r²SCAN predicts that PaLaPbO2 in I4mm has an atomic volume of 21 Å^3/atom.